Computed values

| Crystal | Case | Method | Remark | Result |
|---|---|---|---|---|
| gas-phase dissociative electron attachment e⁻ + Mg(OH)(OMe) → Mg(OH) + OCH3⁻ | - | r2SCAN-D4//ωB97X-D3(BJ) | not checked against measurements | thermodynamic threshold (T = 0 K) 2.38 eV |
| AsIn | Crᵢ, chemical potentials referenced to the elemental phases | rev-vdW-DF2 with HSE06 band edges | a lower state may be missing; not checked against measurements | defect formation energy with EF halfway between the VBM and CBM 1.48 eV; favored charge state for the Fermi level at the gap center 1 e |
| gaseous MoCl2(OH) | name: dichloro(hydroxo)molybdenum | CCSD(T)//ωB97X-D3(BJ) | not checked against measurements | ionisation energy (vertical) 8.93 eV; first adiabatic ionization energy 8.45 eV; vertical EA 1.24 eV; adiabatic electron affinity 1.85 eV; VDE (anion) 2.91 eV |
| amorphous In-Zn oxide (In:Zn = 1:2) | Zn atom (bonded to 5 O; 3.61 Å from the defect) at an O vacancy holding two H (charge +2; as one H on metal and a hydroxyl; the missing O was bonded to 2 In and 2 Zn; nearest metals Zn at 1.9 Å, In at 2.0 Å, In at 2.3 Å, Zn at 3.0 Å and Zn at 3.5 Å) | LAK on r2SCAN geometries | such values missed their lab check; a learned potential made the glass | QCC C_Q for Zn-67 -18.3 MHz |